Calculations on Rb2SbB3O8 [P21/c] with DFT-r2SCAN yield an electrons per atom (filled shells, Rb 4p) of 6.0, a band centre from the valence band top (filled shells, Rb 4p) of -8.44 eV, an electrons per atom (filled shells, Sb 5s) of 0.7, a band centre from the valence band top (filled shells, Sb 5s) of -8.75 eV, an electrons per atom (filled shells, Sb 5p) of 1.2 and a band centre from the valence band top (filled shells, Sb 5p) of -5.38 eV.
Calculations on Ba1 Cs1 F6 In1 [#74] with DFT-r2SCAN yield an electrons per atom (filled shells, In 5p) of 0.5, a band centre from the valence band top (filled shells, In 5p) of -2.99 eV, an electrons per atom (filled shells, F 2p) of 5.7 and a band centre from the valence band top (filled shells, F 2p) of -1.55 eV.